Within r²SCAN, an O atom (bonded to 1 In, 1 Ga and 1 Zn; 3.97 Å from the defect) at interstitial H (charge -1; as H on metal; nearest metals In at 1.8 Å, In at 2.0 Å, Ga at 2.7 Å, Zn at 2.7 Å and Zn at 3.0 Å) in amorphous InGaZnO4 (a-InGaZnO4) (remark: not checked against measurements; a learned potential made the glass; usually not the lowest form at this charge; includes a lasting rearrangement of the glass; without the cell's charged background, about 0.2 eV higher per unit of positive charge; with the core hole its sign may differ) is found to have an O 1s XPS binding energy shift (initial-state approximation) referenced to the mean of all O sites in the defect-free film of -0.04 eV and an O 1s BE shift (initial state only, same atom, defective minus pristine) of -0.09 eV.